First-principles data

At the ωB97M-V/SMD//B3LYP-D4 with no outer waters level, aqueous [Zn(C2H5O7P2)(H2O)4]⁻ (octahedral, singlet, ligand bound by 2 phosphoryl O, protonated at alcohol O and phosphoryl O; ligand, in any protonation state: 1-hydroxyethane-1,1-diphosphonate) shows a lowest Wiberg bond order from Zn to the ligand's phosphoryl O of 0.12, a highest Wiberg bond order from Zn to the ligand's phosphoryl O of 0.14, a minimum zinc–water Wiberg bond index of 0.10 and a largest Zn–O(water) Wiberg bond index of 0.11.